GGA-PBE gives ordered GeS0.5Se0.25Te0.25 (I-4m2) a formation energy of -0.12 eV per atom. GGA-PBE predicts that HfTi7Si8 (Cm) (remark: doubtful: it includes the strain energy of another functional's geometry) has a formation energy of -0.77 eV per atom. r2SCAN+D3(BJ) predicts that Zn2PF (P-6m2) has a formation energy of -1.00 eV per atom. r2SCAN+D3(BJ) gives Bi4P (I4/mmm) (remark: doubtful: it includes the strain energy of another functional's geometry) a formation energy of 0.32 eV per atom. GGA-PBEsol gives ReNiGe (F-43m) a formation energy of 0.48 eV per atom. PET-OMAD-S (machine-learned potential) predicts that ordered Cd0.25Zn0.75S0.75Te0.25 (P3m1) has a formation energy of -0.62 eV per atom. LAK gives ordered KSn0.5Ge0.5O2 (C2) a formation energy of -1.78 eV per atom. GGA-PBE gives RuCoNi (I4mm) a formation energy of 0.14 eV per atom. PET-OMat-S (machine-learned potential) predicts that V6BC3 (Amm2) has a formation energy of -0.49 eV per atom. r2SCAN meta-GGA gives LuPb2AsO6 (P4/mmm) a formation energy of -1.75 eV per atom. DFT-LDA predicts that BiS2 (C2/m) (remark: doubtful: it includes the strain energy of another functional's geometry) has a formation energy of -0.40 eV per atom. r2SCAN meta-GGA gives Ag2In2SeTe3 (C2) (remark: doubtful: it includes the strain energy of another functional's geometry) a formation energy of -0.40 eV per atom. r2SCAN meta-GGA gives ordered Sc0.75Ga0.25N (Cmmm) (remark: doubtful: it includes the strain energy of another functional's geometry) a formation energy of -1.66 eV per atom. PET-OMAD-S (machine-learned potential) gives Hf2ZrNb2N5 (I4mm) a formation energy of -1.65 eV per atom. GGA-PBE predicts that Ba2CuS3 (P-6) has a formation energy of -1.12 eV per atom. GGA-PBEsol predicts that Ge2GaSb3Se8 (C222) has a formation energy of -0.19 eV per atom. r2SCAN meta-GGA gives Ru3CoAl6 (P3m1) (remark: doubtful: it includes the strain energy of another functional's geometry) a formation energy of -0.45 eV per atom. GGA-PBEsol gives Ru3SnC (Pm-3m) a formation energy of 0.02 eV per atom. GGA-PBE gives W7Co (Im-3m) a formation energy of 0.11 eV per atom. r2SCAN+D3(BJ) gives SnMgO2 (P4mm) a formation energy of -1.96 eV per atom. RPBE predicts that ZrC (P-6m2) has a formation energy of -0.22 eV per atom. As measured, ZrC (Fm-3m) has a formation enthalpy of -0.956 eV/atom (298 K). MS2 predicts that HfMoO4 (Pc) (remark: doubtful: it includes the strain energy of another functional's geometry) has a formation energy of -2.56 eV per atom. GGA-PBEsol predicts that Ge2AlTaO6 (P4/mmm) has a formation energy of -2.10 eV per atom. SevenNet-l3i5 (machine-learned potential) predicts that ordered Hf0.5Zr0.5O2 (R-3m) has a formation energy of -3.37 eV per atom.